{"compound": "Be3Zn4S5Se2", "space_group": "R3m", "system": "+2.25% shear strain between [1-100] and [0001]", "method": "DFT-HSE06", "average nearest-neighbour interatomic distance [angstrom]": 2.229, "minimum first-shell distance around Be [angstrom]": 2.085, "d_max from Be to its first coordination shell [angstrom]": 2.276}
{"compound": "tetragonal Ti2Si", "space_group": "I4/mcm", "method": "v2-sregTM", "density of electronic states g(E) within roughly 0.2 eV on either side of the Fermi level [states/eV per atom]": 0.486}
{"compound": "trigonal CoAu3Al4", "space_group": "P-3m1", "method": "DFT-HSE06", "density of electronic states g(E) within roughly 0.2 eV on either side of the Fermi level [states/eV per atom]": 0.366}
{"compound": "Pb2FeTaO6", "space_group": "P4/mmm", "method": "DFT-r2SCAN", "remark": "not the ground state", "cell parameter a [angstrom]": 3.985, "c [angstrom]": 8.103, "mass density [g cm⁻³]": 9.645, "average nearest-neighbour interatomic distance [angstrom]": 2.121}
{"compound": "LaFeSi", "space_group": "P4/nmm", "system": "+1.5% biaxial strain in the (100) plane", "method": "DFT-HSE06", "density of electronic states g(E) within roughly 0.2 eV on either side of the Fermi level [states/eV per atom]": 0.747, "energy relative to the unstrained structure [meV/atom]": 3.158, "average of the two in-plane principal stresses (tension taken as positive) [GPa]": 1.637}
{"compound": "trigonal La2Au6Al", "space_group": "P-3m1", "method": "DFT-r2SCAN", "B_0 [GPa]": 98}
{"compound": "orthorhombic Zn7S3Se4", "space_group": "Imm2", "system": "-0.5% equibiaxial strain in (001)", "method": "MACE-MPA-0+D3(BJ) (machine-learned potential)", "average volume per atom [Å3/atom]": 21}
{"compound": "HfSnPtS6", "space_group": "P-31c", "method": "DFT-HSE06", "theoretical electronic band gap [eV]": 2.3}
{"compound": "magnesium chloride", "system": "2D sheet, under an in-plane biaxial strain of +0.5%", "method": "DFT-PBEsol", "theoretical E_g^dir [eV]": 6.021}
{"compound": "trigonal CaPAsO6", "space_group": "P312", "method": "HSE12", "remark": "doubtful", "directionally averaged hole effective mass (harmonic mean) [m_e]": 5.149}
{"compound": "tetragonal AgAuZnSiS4", "space_group": "I-4", "system": "+2% equibiaxial strain in (001)", "method": "PET-OMAD-S (machine-learned potential)", "average volume per atom [Å3/atom]": 20}
{"compound": "monoclinic Ca2CuWO6", "space_group": "C2/m", "method": "DFT-HSE06", "net magnetic moment μ [Bohr magnetons per atom]": 0.1}